When the reaction Ga(CH3)3(g) → Ga(CH3)2* + CH3* (dissociative adsorption) at two atoms of one trimer (bare As and bare As) on (111)B-oriented InAs with a clean 2×2 surface (1.92 nm² cell) is calculated with r²SCAN+rVV10, the Ga-As distance at the transition state (a bond that the reaction forms) is 2.62 Å, the C-As distance at the transition state (a bond that the reaction forms) is 2.31 Å, the Ga-C distance at the transition state (a bond that the reaction breaks) is 2.38 Å and the lower bound on the transition state's imaginary frequency is 217 cm-1.